Formula & Case & Functional & Remark & Reaction energy of passivation with N2 as the atomic reservoir, E_F at midgap of amorphous InGa3Zn2O8 (negative if exothermic) [eV] & Reaction energy of passivation by NH3 with release of 3/2 H2, Fermi level at midgap of amorphous InGa3Zn2O8 (negative = exothermic) [eV] \\
\hline
an O vacancy with added N near the interface of amorphous Al2O3 on amorphous InGa3Zn2O8 & 2.6 Å into the amorphous InGa3Zn2O8 from interface 1 & r2SCAN meta-GGA & one site in one model; includes a wider rearrangement of the stack; a lower structure may be missing; not checked against measurements & 1.69 & 2.68 \\